O vacancy decorated with NH near the interface of amorphous SiO2 on amorphous InGaZnO4, distance from interface 1 into the amorphous InGaZnO4: 0.8 Å by HISS (remark: one site in one model; includes a wider rearrangement of the stack; the same calculation in HSE06 missed its lab check) → (+2/0) charge transition level above the VBM of amorphous InGaZnO4 1.82 eV